Task: estimate the PBEsol result for Zn₂Hg₂CdTe₅ in R3m, #160.
Answer: C44 14.35 GPa, polycrystalline Poisson's ratio ν (Hill average) 0.333, speed of sound (longitudinal, polycrystalline) 3.138 km/s, polycrystalline transverse sound velocity 1.570 km/s and Debye temperature derived from elastic moduli 165.6 K

Task: estimate the MACE-MPA-0 (machine-learned potential) result for Ga₂CoRh₄Mg in P4/mmm, #123 (shear strain of +2.4% between the [001] and [110] directions).
Answer: elastic strain energy 2.540 meV per atom and stress in shear 2.429 GPa